{"compound": "tetragonal (P42/nmc) phase of HfO2 doped with B on 6.25% of cation sites, with 1.56% of the O sites vacant for charge compensation", "system": "stress-free, one quasi-random Hf30B2O63 cell", "method": "GGA-PBEsol", "remark": "the same calculation in r2SCAN+rVV10 missed its lab check; the tetragonal cell is distorted, and is tetragonal only on average", "total energy relative to the ferroelectric orthorhombic phase (Pca21) [meV per formula unit]": 15.1}
{"compound": "O vacancy with added H near the interface of SiO2 on the polar faces of 4H-SiC", "system": "0.9 Å into the amorphous SiO2 from interface 1, the Si face, (0001), of 4H-SiC against SiO2", "method": "HSE", "remark": "one site in one model; the passivant doesn't stay bonded at the defect; this method missed its lab check", "defect level (+1/0) above E_V of 4H-SiC [eV]": 1.69, "defect level (0/-1) above E_V of 4H-SiC [eV]": 2.56}
{"compound": "decomposition of surface-bound AlH(CH3) to surface-bound AlH and CH3 on aluminum-terminated Al3Ta(110)", "method": "RPBE//rev-vdW-DF2", "remark": "this method puts whole depositions too far uphill", "reaction energy for separately adsorbed reactants and products [eV]": 0.72}
{"compound": "bare W(110) slab", "system": "reaction C4H12NSi* + H2O → C4H13NOSi + H* at a full inhibitor layer of bis(dimethylamino)dimethylsilane (bound by SiMe2(NMe2)2 → SiC4H12N* + C2H6N*; 1.3 per nm²), 1.48 nm² cell, gas at 10 Pa", "method": "transition-state theory on optB88-vdW//r2SCAN+rVV10", "remark": "r2SCAN+rVV10 missed its lab check on layers' densities and losses", "Arrhenius activation energy referenced to the adsorbed state at 250 °C [eV]": 0.11, "log10 of the rate constant from the adsorbed state in s⁻¹ at 250 °C": 11.6, "log10(k_rev/s⁻¹) at 250 °C": 4.6, "Arrhenius activation energy for product desorption into the gas phase at 250 °C [eV]": 1.23, "log10(k_des/s⁻¹) of the gaseous product at 250 °C": 8.0, "base-10 logarithm of the reactive sticking coefficient, 250 °C": -3.6}
{"compound": "Al-doped rutile TiO2 with 1 Al replacing Ti and 1 interstitial H per 8 formula units", "system": "lowest arrangement found, (101) film clamped to the lattice of SnO2, space group P1", "method": "HSE06 on r2SCAN+rVV10 geometries", "remark": "not checked against measurements; for one orientation of the dopants", "theoretical bandgap [eV]": 3.87}
{"compound": "gas-phase dissociative attachment (e + Mo(OH)4 → OH⁻ + Mo(OH)3)", "method": "PBE0-D3(BJ)//ωB97X-D3(BJ)", "remark": "not checked against measurements", "thermochemical reaction threshold ΔE(0 K) [eV]": 1.94}
{"compound": "amorphous-phase InGaZnO4", "system": "Zn atom (neighbours O at 1.97, 2.00, 2.05 and 2.11 Å; nearest metal In at 2.98 Å; 1.86 Å from the defect) at an O vacancy (charge +2; the missing O was bonded to 1 In, 1 Ga and 2 Zn; nearest metals Zn at 1.9 Å, Ga at 2.4 Å, Zn at 2.5 Å, In at 2.6 Å and Ga at 3.4 Å)", "method": "LAK on r2SCAN geometries", "remark": "such values missed their lab check; a learned potential made the glass; includes a lasting rearrangement of the glass", "⁶⁷Zn quadrupole coupling constant (C_Q) [MHz]": -13.3, "EFG asymmetry parameter η": 0.43}
{"compound": "the Al-terminated θ-CuAl2(110) / 8.2 O atoms per nm² / Al2-terminated θ-CuAl2(110) junction", "system": "listed from the bottom up, close-packed rows parallel", "method": "PBEsol + Landauer transport", "remark": "the same calculation in r2SCAN missed its lab check on sharp joins of pure metals; an idealized interface", "specific resistance [fΩ m²]": 1.01, "mean electron reflection probability [%]": 48.3, "Landauer conductance per unit cross-sectional area [×10¹⁵ S/m²]": 0.4775}
{"compound": "Ru(0001), with a quarter layer of O in hcp hollows (2×2)", "system": "surface O atom (bonded to 3 Ru, and to Hf of the adsorbate; 0.1 Å above the adsorbate-free surface's top heavy atom) beside intact adsorbed HfCp2Cl2, coverage 0.99 per nm²", "method": "RPBE ΔSCF on r2SCAN+rVV10 geometries", "remark": "its lab check passed, but had no case like this", "Fermi-referenced O 1s XPS binding energy calibrated to a single measured peak [eV]": 530.59}
{"compound": "the gas-phase dissociative ionization e⁻ + SiH3CH2SiH2Me → SiH2Me + CH2SiH3⁺ (rearranged) + 2 e⁻", "system": "parent molecule: 1,3-disilabutane", "method": "r2SCAN-D4//ωB97X-D3(BJ)", "remark": "not checked against measurements", "thermochemical reaction threshold ΔE(0 K) [eV]": 10.63}
{"compound": "a-Ta2O5 (4.7 OH/nm²)", "system": "reaction [C2H5O]* + Hf(NMe2)4 → NMe2* + [C2H5O]Hf(NMe2)3 (Hf(NMe2)4 = tetrakis(dimethylamido)hafnium) at a full inhibitor layer of ethanol (bound by EtOH + OH* → C2H5O* + H2O; 4.7 per nm²), 1.27 nm² cell", "method": "HSE06-D3(BJ)//r2SCAN+rVV10", "remark": "not checked against measurements; in the adsorbed product the ligand only bridges to the surface; one patch of a glass that a learned potential made; the slab has a lower form", "final-state energy with products adsorbed, relative to reactants at infinite separation [eV]": -1.29}
{"compound": "α-cristobalite SiO2 cut along the (101) plane and hydroxylated to 4.9 Q³ Si–OH groups per nm²", "system": "etch step (*O)2SiF2 + H2(g) → (*O)SiHF2 + *OH (H2 breaking the Si-O back bond; once the site has reacted with 1 HF), 1.63 nm² cell", "method": "rev-vdW-DF2//r2SCAN+rVV10", "remark": "not checked against measurements", "energy of adsorption before reaction (negative = favourable) [eV]": -0.10, "relative energy of the product (separated reactants = 0) [eV]": 0.89}
{"compound": "β-Ga2O3 (C2/m) with F on 2.78% of the O sites (1.6×10²¹ cm⁻³)", "system": "periodic array of neutral dopants, site beside 3 Ga (1 of them tetrahedral), at the undoped r2SCAN lattice, site symmetry m, no spin-orbit coupling", "method": "TASK on r2SCAN geometries", "remark": "not checked against measurements; another form is close in energy, and other methods may prefer it", "rms electron–impurity matrix element times supercell volume at momentum transfer 0.67 Å⁻¹, 1.21 eV from the band edge [eV Å³]": 46}
{"compound": "CuAu-ordered GaAlAs2", "space_group": "P-4m2", "system": "Ag on Ga's site, an ordered alloy", "method": "DD-RSH-CAM", "distance between Ag and its nearest neighbor As in the +1 charge state [angstrom]": 2.58, "off-centre displacement of the Ag atom at charge +1 [angstrom]": 0.04, "distance between Ag and its nearest neighbor As in the 0 charge state [angstrom]": 2.53, "off-centre displacement of the Ag atom at charge 0 [angstrom]": 0.02, "distance between Ag and its nearest neighbor As in the -1 charge state [angstrom]": 2.54, "off-centre displacement of the Ag atom at charge -1 [angstrom]": 0.00}
{"compound": "GaN(10-10) surface terminated by one NH2 per top-layer Ga and one H per top-layer N", "system": "reaction N-H* + MoO2Cl2 → N-MoO2Cl* + HCl (first ligand exchange), 0.99 nm² cell", "method": "transition-state theory on rev-vdW-DF2//r2SCAN+rVV10", "remark": "r2SCAN+rVV10 missed its lab check on barriers; a higher saddle may lie on the way; the products lie above the transition state", "log10(k/s⁻¹) from the adsorbed state at 100 °C": 5.3, "log10(k/s⁻¹) from the adsorbed state at 200 °C": 6.8, "log10(k/s⁻¹) from the adsorbed state at 300 °C": 7.7, "log10(k/s⁻¹) from the adsorbed state at 400 °C": 8.4}
{"compound": "regular Al-O bond near the interface of Al2O3 on cation-terminated In0.5Ga0.5As(001)", "system": "1.3 Å into the amorphous Al2O3 from interface 1, the upper cation-terminated (001) face of In0.5Ga0.5As against Al2O3, total charge 0, reaction: among the atoms of Al-O + H2, a step that breaks Ga-O, O-Al, O-Al and H-H and forms Ga-H, In-O and O-H", "method": "r²SCAN", "remark": "one path at one site in one model; a more direct path may be much lower; the start differs between HSE06 and r2SCAN; not checked against measurements", "energy barrier from the initial state to the transition state [eV]": 1.77}
{"compound": "dissociation of adsorbed Ti(CH3)Cl into Ti(CH3)* and Cl* on Si-terminated C54 TiSi2(111)", "method": "harmonic transition-state theory on optB88-vdW//rev-vdW-DF2", "remark": "the same calculation in rev-vdW-DF2 missed its lab check on barriers", "log10 of the forward rate coefficient in s⁻¹ at 200 °C": 5.5, "log10 of the forward rate coefficient in s⁻¹ at 300 °C": 6.9, "log10 of the forward rate coefficient in s⁻¹ at 400 °C": 7.9, "base-10 logarithm of the per-site reverse rate constant in s⁻¹ at 300 °C and unit coverages": 11.1}
{"compound": "an isolated pair of neutral Sc and Os atoms", "system": "lowest electronic state found, head-on collision, by centre-of-mass energy", "method": "scalar-relativistic PBE0", "remark": "not checked against measurements", "distance of closest approach at 300 eV [angstrom]": 0.842, "distance of closest approach at 1000 eV [angstrom]": 0.624, "distance of closest approach at 3000 eV [angstrom]": 0.4447}
{"compound": "oxygen-deficient Al-doped rutile TiO2 (2 Ti-site Al and 1 O vacancy in 16 f.u.)", "system": "lowest arrangement found, (101) film clamped to the lattice of RuO2, space group P1, the ideal rutile cell's axes, single domain at 0 K and fixed strain", "method": "GGA-PBEsol", "remark": "the same calculation in r2SCAN+rVV10 missed its lab check; the rutile cell can't hold a distortion that may lower it; a very soft mode makes the permittivity uncertain normal to the film; functionals disagree over twofold along one direction; for one orientation of the dopants; the cell is polar, so this may be a frozen ferroelectric's response; undoped rutile TiO2 comes out much too soft", "average static dielectric constant": 323, "through-thickness static relative permittivity": 630, "static relative permittivity along the a axis": 107, "total (electronic + ionic) dielectric constant along b": 86.8, "static permittivity parallel to the c axis": 770}
{"compound": "intermediate in the aqueous cleavage of the Ga-O bond of Ga(OH)2(H2O)-OIn(OH)2(H2O) (a cluster model of an oxide of In, Ga, Zn or Sn, such as IGZO or ITO) by H3PO4", "system": "3 further explicit waters, etchant at 1 mol/L, a path on which the metal first binds the new group; at this point: with the bond whole and a new group other than water on the metal", "method": "B3LYP-D4/C-PCM", "d(Ga–O) for the bond to the leaving group [angstrom]": 1.900}
{"compound": "splitting of a free SiF2(NCO) molecule into neutral SiF(NCO) and F fragments", "method": "CCSD(T)//ωB97X-D3(BJ)", "remark": "not checked against measurements", "BDE at 0 K [eV]": 4.65}
{"compound": "tetragonal Pt3Sb", "space_group": "I4/mmm", "system": "r2SCAN structure", "method": "LAK + Boltzmann transport with a constant mean free path", "remark": "the same calculation in r2SCAN missed its lab check; so anisotropic that a polycrystal's value can lie far from the mean", "n_H(295 K) from the magnitude of the mean Hall coefficient [×10²² cm⁻³]": 0.367, "295 K Hall mobility per nm of MFP [cm2/V·s]": 3.20}
{"compound": "gaseous Ga(SiH3)3", "system": "name: tris(silyl)gallium", "method": "binary-encounter-Bethe (BEB) theory on Hartree-Fock orbitals with an ωB97M-V threshold", "remark": "not checked against measurements", "ionization rate constant K_iz for Maxwellian electrons at T_e = 2 eV [m³/s]": 7.2e-16, "ionization rate constant K_iz for Maxwellian electrons at T_e = 3 eV [m³/s]": 5.1e-15, "ionization rate constant K_iz for Maxwellian electrons at T_e = 5 eV [m³/s]": 3e-14, "ionization rate constant K_iz for Maxwellian electrons at T_e = 10 eV [m³/s]": 1.4e-13}
{"compound": "hexafluoroacetylacetone (enol) adsorbed on Si0.5Ge0.5(100), with OH on each dimer's Si and H on its Ge, on alternate sides of the row", "system": "coverage 0.82 per nm², reacted: 1 of its O on 1 Si, 1 of its C on 1 Ge, inserted into a surface bond, and in the surface 1 Ge-Si bond opened", "method": "ωB97M-V//r2SCAN+rVV10", "remark": "not checked against measurements; one random arrangement of the alloy; other products may be lower", "reactive adsorption energy from the gas (negative if exothermic) [eV]": -1.70}
{"compound": "TiO2/GeO2 superlattice (rutile phase, (001) stacking)", "system": "1 and 3 cation planes in turn, stress-free, space group Cmmm, the ideal rutile cell's axes a ≤ b, single domain at 0 K and fixed strain", "method": "r2SCAN+rVV10 with PBEsol's Born charges and ε∞", "remark": "this method missed its lab check; undoped rutile TiO2 comes out much too soft", "lowest principal static k-value": 18.1, "intermediate principal static dielectric constant": 22.4, "highest principal value of the static permittivity tensor": 26.0}
{"compound": "the gas-phase dissociative ionization e⁻ + ReOCl2 → ReOCl + Cl⁺ + 2 e⁻", "method": "B2GP-PLYP-D3(BJ)//ωB97X-D3(BJ)", "remark": "not checked against measurements", "thermochemical reaction threshold ΔE(0 K) [eV]": 17.27}
{"compound": "(0001)-oriented α-Al2O3 with a hydroxylated surface, 15.3 bridge-bonded OH per nm²", "system": "reaction O-H* + Hf(NEt2)4 → O-Hf(NEt2)3* + HNEt2 (first ligand exchange), 1.37 nm² cell", "method": "r2SCAN+rVV10", "remark": "not checked against measurements; other bonds change too", "reaction energy ΔE, separated reactants → separated products [eV]": -1.58}
{"compound": "cubic TiN", "space_group": "Fm-3m", "system": "unsupported (100) film with a thickness of 0.64 nm, made, 3 atomic layers, with 5.6 H atoms/nm² adsorbed in an ordered layer on the top face", "method": "PBEsol on rescaled r2SCAN geometries", "remark": "not checked against measurements", "E_ads per H atom (vs. ½ H2, negative = exothermic, ZPE excluded) [eV]": 0.52}
{"compound": "gas-phase dissociative electron attachment e⁻ + LaCl2(NHMe) → LaCl(NHMe) + Cl⁻", "method": "CCSD(T)//ωB97X-D3(BJ)", "remark": "not checked against measurements", "thermochemical reaction threshold ΔE(0 K) [eV]": 1.83}
{"compound": "*Co(C2H5)Cl → *Co(C2H4)Cl + *H on the Al/Co-terminated CoAl(110) facet", "method": "harmonic transition-state theory on RPBE//rev-vdW-DF2", "remark": "the program warned about an electronic state; the barrier may be too low, as DFT didn't follow the whole path", "log10 of the forward rate coefficient in s⁻¹ at 200 °C": 3.6, "log10 of the forward rate coefficient in s⁻¹ at 300 °C": 4.9, "log10 of the forward rate coefficient in s⁻¹ at 400 °C": 5.9, "base-10 logarithm of the per-site reverse rate constant in s⁻¹ at 300 °C and unit coverages": 6.3}
{"compound": "gaseous SiHEt", "system": "name: ethylhydridosilicon", "method": "PBE0-D3(BJ)//ωB97X-D3(BJ)", "remark": "not checked against measurements", "ionisation energy (vertical) [eV]": 8.33, "adiabatic ionisation energy [eV]": 7.88, "VDE (anion) [eV]": 0.96}
{"compound": "anatase TiO2:Ga,Li (2 Ga replacing Ti, 2 interstitial Li, 8-formula-unit cell)", "system": "lowest arrangement found, stress-free, space group P-1, the ideal anatase cell's axes a ≤ b", "method": "LDA", "remark": "the same calculation in r2SCAN+rVV10 missed its lab check", "soft TO mode frequency for E ∥ a [cm-1]": 129, "frequency of the b-polarised soft phonon [cm-1]": 202, "soft-mode frequency along the c axis [cm-1]": 353, "soft-mode share of the a-axis lattice permittivity": 0.46, "soft-mode share of the b-axis lattice permittivity": 0.30, "relative weight of the soft mode in the phonon part of the permittivity (E ∥ c)": 0.10}